With r²SCAN, we obtain for the (110) surface of V3W6Cr2 (C2/m) (8.5 Å film) an average nearest-neighbor distance of 2.521 angstrom, a slab thickness between the outermost nuclei of 7.419 angstrom and a shortest interatomic distance of 2.372 angstrom.